- W on Ga's site with added H near the interface of amorphous Al2O3 on amorphous InGa3Zn2O8, 0.6 Å into the amorphous InGa3Zn2O8 from interface 1: DFT (r2SCAN) (remark: one site in one model; includes a wider rearrangement of the stack; the passivant doesn't stay bonded at the defect; not checked against measurements) hydrogen binding energy (positive when bound, relative to the free atom) for a charge-conserving reaction at q = +3 1.80 eV
- (N_O + H) near the a-SiO2/a-InGaZnO4 interface (model 2), at a depth of 1.8 Å in amorphous SiO2 from interface 1: DFT (r2SCAN) (remark: one site in one model; not checked against measurements) hydrogen binding energy (positive when bound, relative to the free atom) for a charge-conserving reaction at q = 0 4.99 eV, binding energy of H relative to a free H atom (positive if bound), Fermi level at the VBM of amorphous InGaZnO4 4.40 eV, energy released on binding a free H atom, with the Fermi level at mid-gap of amorphous InGaZnO4 4.99 eV, energy released on binding a free H atom, with the Fermi level at the conduction-band minimum of amorphous InGaZnO4 4.99 eV
- O-deficient site (V_O) with added H close to the a-Al2O3/a-InGaZnO4 interface, at a depth of 2.0 Å in amorphous Al2O3 from interface 2: DFT (r2SCAN) (remark: one site in one model; not checked against measurements) hydrogen binding energy (positive when bound, relative to the free atom) for a charge-conserving reaction at q = +1 4.17 eV
- C on Si's site with added H near the interface of SiO2 on the polar faces of 4H-SiC, 3.2 Å into the 4H-SiC from interface 1, the Si face, (0001), of 4H-SiC against SiO2: HISS (remark: one site in one model; not checked against measurements) hydrogen binding energy (positive when bound, relative to the free atom) for a charge-conserving reaction at q = -1 3.34 eV, energy cost of removing the bound H as a free atom with EF at the conduction band edge of 4H-SiC 3.26 eV
- Si dangling bond (backed by three O) with added H near the interface of SiO2 on Si(001) (model 4), at a depth of 3.8 Å in amorphous SiO2 from interface 1: DFT (r2SCAN) (remark: one site in one model; a lower structure may be missing; the same calculation in HSE06 missed its lab check) hydrogen binding energy (positive when bound, relative to the free atom) for a charge-conserving reaction at q = 0 4.27 eV, binding energy relative to an isolated H atom with the Fermi level at the Si valence band maximum (positive = bound) 3.42 eV, BE relative to gas-phase atomic H (EF = (EC + EV)/2 of Si, positive = favorable binding) 3.80 eV, binding energy relative to an isolated H atom with the Fermi level at the Si conduction band minimum (positive = bound) 4.18 eV